A C atom occupying an O lattice site (C_O) in wurtzite ZnO (charge +1, spin 3/2, about C3v symmetry, nucleus: Zn with 4 O at 1.96 to 1.99 Å, 3.81 Å from the atom with the most spin, mean of 6 alike) was studied in PBEsol on HSE06 geometries (remark: this charge is never the stable one), where its net spin on the atom (in its Voronoi cell) equals 0.000 electrons.
Within r2SCAN on HSE06 geometries, Ru at an interstitial site (Ru_i) in diamond cubic Si (Fd-3m, No. 227) (charge +1, spin 1/2, about D2d symmetry, nucleus: Si with 4 Si at 2.33 to 2.36 Å, 4.8 Å from the atom with the most spin, mean of 4 alike) is found to have a net spin on the atom (in its Voronoi cell) of 0.000 electrons.